DFT results

With revTPSS, we obtain for ZnLaPtAu (R3m) a heat of formation of -0.7 eV/atom.
Calculations on ZrNiGe (P63mc) with GGA-PBEsol yield a heat of formation of -0.9 eV/atom.